First-principles data

r²SCAN+rVV10 with HSE06 band edges gives the ThO2(110)/CuInS2(110) heterojunction a valence offset (film less substrate) of -2.78 eV and a conduction offset (film less substrate) of 2.06 eV.
r²SCAN+rVV10 with HSE06 band edges predicts that Fm-3m Al(111) on R-3 ZnPdF6(01-12) (remark: this method failed a lab check: a barrier's change between two metals on one substrate) has an electron barrier of 0.852 eV and a hole barrier of 3.05 eV.
r²SCAN+rVV10 predicts that orthorhombic La3S4Br (space group Pnma) has a density of 5.02 g/cm³, an energy above competing phases of 34 meV/atom and a cohesive energy of 5.78 eV/atom.
r²SCAN+rVV10 gives TaAs(103) on InF3(10-14) (remark: this method failed a lab check: work of separation) a work of separation of 1.05 J/m².
r²SCAN+rVV10 predicts that tetragonal Zr6CuSn2 (space group I4/mcm) has a bulk modulus of 113 GPa.
r²SCAN+rVV10 gives Fm-3m TiN(100) on P-31m Li2ZrF6(10-10) (remark: this method failed a lab check: work of separation) a work of separation of 0.481 J/m².
r²SCAN+rVV10 with HSE06 band edges predicts that rhombohedral GeTe(11-20) with a NbAs(001) overlayer (remark: this method failed a lab check: a barrier's change between two metals on one substrate) has an electron barrier of 0.659 eV.
r²SCAN+rVV10 with HSE06 band edges gives the KH(100)/SrSe(100) heterojunction a valence offset (film less substrate) of -1.02 eV and a conduction offset (film less substrate) of 0.548 eV.
r²SCAN+rVV10 predicts that hexagonal BN(0001) on SrCO3(100) has a work of separation of 0.349 J/m², a shortest distance across of 2.74 Å and an interface dipole of -0.0990 eV.
r²SCAN+rVV10 predicts that Nb(110) on CaTiO3(100) (orthorhombic perovskite structure) (remark: this method failed a lab check: a work of adhesion's change between two substrates) has a work of separation of 2.17 J/m², a work of adhesion (at most twice the metal's surface energy) of 2.17 J/m² and a contact angle of 97.2 degrees.
r²SCAN+rVV10 predicts that Ru(10-10) on SrHfO3(101) (remark: this method failed a lab check: work of separation) has a work of separation of 2.05 J/m².
DFT (r2SCAN) predicts that rhombohedral Zn2InSbO6 (space group R3) has a shear modulus of 74 GPa and a Young's modulus of 195 GPa.
DFT (r2SCAN) gives a Ru contact to Ga2AsSb(110) an interface energy of 0.856 J/m².
a dielectric-dependent hybrid with spin–orbit coupling gives the junction between NaSbO3 and AgTa0.25Nb0.75O3 on NaSbO3(001) a hole barrier from the first layer into the second of -1.93 eV, a calculated first layer's gap of 3.82 eV and a calculated second layer's gap of 2.17 eV.
DFT (r2SCAN) gives rhombohedral Hf4C3N (space group R-3m) a bulk modulus of 252 GPa.
r²SCAN+rVV10 predicts that TaB2(10-12) on CdF2(110), coincidence cell 2 has a shortest distance across of 2.02 Å and an interface dipole of 0.434 eV.
r²SCAN+rVV10 predicts that orthorhombic KYC3 (space group Pmmn) (partner: Mg(0001)) has a work of adhesion to Mg(0001) by r2SCAN+rVV10 of 0.37 J/m², a wetting ratio with Mg(0001) by r2SCAN+rVV10 of 0.26 and an energy of the interface with Mg(0001) by r2SCAN+rVV10 of 0.71 J/m².
r²SCAN+rVV10 with HSE06 band edges gives the NaCl(110)/Bi2Se3O10(110) heterojunction, coincidence cell 2 a valence offset (film less substrate) of 0.579 eV and a conduction offset (film less substrate) of 2.57 eV.
DFT (r2SCAN) gives a-SiO2 covered by CaSb (remark: a learned potential made the glass) an effective work function of 3.37 eV, a work function of the parted electrode of 2.69 eV and a unrelaxed work of separation of 1.35 J/m².
DFT (r2SCAN) gives Zr5Te4 (space group I4/m) a net moment of 0.00 μB/atom.
r²SCAN+rVV10 gives HfB2(0001) on AlN(0001)B, coincidence cell 2 a shortest distance across of 2.44 Å and an interface dipole of 1.33 eV.
r²SCAN+rVV10 with HSE06 band edges gives the YPO4(100)/InN(10-10) heterojunction a valence offset (film less substrate) of -2.24 eV and a conduction offset (film less substrate) of 4.95 eV.
r²SCAN+rVV10 gives P21/m ZrTe3(001) on Fd-3m Ge(110), fit 2 (remark: this method failed a lab check: work of separation) a work of separation of 0.513 J/m².
DFT (r2SCAN) predicts that tetragonal Ti3P (001) (space group P42/n) has a surface energy of 2.15 J/m2.
r²SCAN+rVV10 with HSE06 band edges predicts that BaS(100) with a ZrN(100) overlayer (remark: this method failed a lab check: a barrier's change between two metals on one substrate) has an electron barrier of 0.0151 eV and a hole barrier of 3.05 eV.
r²SCAN+rVV10 with HSE06 band edges gives the MgCl2(0001)/NbBO4(100) heterojunction a valence offset (film less substrate) of -0.146 eV and a conduction offset (film less substrate) of 2.55 eV.
DFT (r2SCAN) predicts that tetragonal Li4TeO5 (space group I4/m) has a density of 4.25 g/cm³, an energy above competing phases of 23 meV/atom and a cohesive energy of 4.16 eV/atom.
r²SCAN+rVV10 predicts that Ti2AlC(0001) on hexagonal C(0001) has a work of separation of 2.36 J/m², a shortest distance across of 2.20 Å and a contact potential of 0.513 eV.
r²SCAN+rVV10 gives SrF2(111) on CaAgAs(10-10) a work of separation of 0.871 J/m², a shortest distance across of 2.19 Å and an interface dipole of -0.555 eV.
DFT (PBEsol) predicts that tetragonal Ca4Au3Pb (space group P4/mmm) has an energy of formation of -0.71 eV/atom.
r²SCAN+rVV10 gives Fm-3m Pt(111) on Fm-3m HfO2(111) a shortest distance across of 2.17 Å and an interface dipole of 0.516 eV.
a learned potential, on a structure that it relaxed and DFT didn't gives hexagonal PrIr4Ga (space group P6/mmm) (partner: Cu(111), face: (0 0 1)) a work of adhesion to Cu(111) by a learned potential, on a structure that it relaxed and DFT didn't of 3.92 J/m².